At the r2SCAN meta-GGA level, the Nb-W compound NbW2 (Cmmm) shows a V/N of 16.5 Å3/atom.
At the GGA-PBEsol level, the (10-10) surface of Fe2Co2PtNi (P-3m1) (14.0 Å film) shows a surface energy per unit area of 2.47 J m-2.